F adatoms on the stepped Rh(211) surface, weakest-bound F at 5.6 atoms/nm² (4/cell), most stable site, others still adsorbed by rev-vdW-DF2 -> max. host atom displacement (combined effect of all F in the cell) 0.21 Å, lattice distortion energy of the host per cell, induced by all F atoms together 0.32 eV